Computed values

At the r2SCAN meta-GGA level, titanium sulfide (Ti2S3) [P-31c, No. 163] shows an average Bader charge of Ti of 1.69 e and an average Bader charge of S of -1.13 e.
At the r2SCAN+rVV10 level, lanthanum gold tin selenide (La3AuSnSe7) [P63, No. 173] shows an effective mass of electrons in the (001) plane of 1.0 mₑ and an electron mass parallel to the c-axis of 0.58 mₑ.
According to r2SCAN meta-GGA, intermetallic YbCu4Al8 [I4/mmm, No. 139] has a volume of 14.9 Å³/atom.
At the HSE06 hybrid DFT level, Na2CdBr2Cl2 [Cmmm] shows a theoretical E_gap of 4.38 eV.
According to r2SCAN meta-GGA, BiCSc3 [Cmmm, No. 65] has a ΔH_f of -0.77 eV atom⁻¹.
According to GW (G0W0 from r2SCAN), Mg2TiO4 [P4122] has a Z_VBM of 0.76 and a Z_CBM of 0.75.
According to r2SCAN+rVV10, C16H32N6NiO14 [P-1, No. 2] has a nickel site moment of 1.68 μ_B.
At the r2SCAN+rVV10 level, Br3GeNa [R3c, No. 161] shows an average Bader charge of Na of 0.88 e, an average Bader charge of Ge of 1.00 e and an average Bader charge of Br of -0.63 e.
According to r2SCAN meta-GGA, Hf4Bi2SbP [P-3m1] has a closest Hf–P contact distance of 2.60 Å, a closest Hf–Sb contact distance of 2.83 Å and a closest Hf–Bi contact distance of 2.97 Å.
According to r2SCAN meta-GGA, intermetallic La4RuPt2 [Pbam, No. 55] has a lightness in the CIE L*a*b* color space of 74, an a* value of 0.00, a yellowness (b*) of 5 and a CIELAB chroma of 5.
At the r2SCAN+rVV10 level, ordered In0.25Al0.75Sb [P-43m, No. 215] shows an E_above_hull of 6 meV per atom, a cohesive energy of 3.36 eV atom⁻¹, a volumetric mass density of 4.66 g/cm³ and a formation energy with SOC of -0.223 eV atom⁻¹.
At the r2SCAN+rVV10 level, Rb3NI [P-1] shows a ΔH_f of -0.70 eV atom⁻¹.
According to r2SCAN meta-GGA, hafnium phosphide (HfP2) [P4/nmm, No. 129] has a bare intraband plasma frequency ħω_p of 5.19 eV, an unscreened plasma energy (minimum over polarisation directions) of 2.39 eV, a lowest plasmon energy of 20.33 eV, a solar energy absorption of an opaque layer of 46 %, a visible light transmission (VLT) through a 10 nm film of 17 % and a width of the hyperbolic frequency range of 0.26 eV.
At the r2SCAN meta-GGA level, intermetallic LaAuGa4 [P21/m, No. 11] (remark: metallic, and in good metals electrons carry most of the heat) shows a K/G of 2.47, a v_l of 3.73 km/s, a transverse acoustic velocity of 1.91 km/s, an average speed of sound of 2.14 km/s, a Debye temperature of 235 K and a minimum lattice thermal conductivity of 0.57 W m-1 K-1.
At the r2SCAN meta-GGA level, Sr3PuN4 [Fmm2] shows a total magnetic moment per atom of 0.25 μB/atom.
According to HSE06 hybrid DFT, AlCrO6Sb [P42nm, No. 102] has a maximum absolute local magnetic moment on Cr (atomic-sphere integration) of 1.73 μ_B.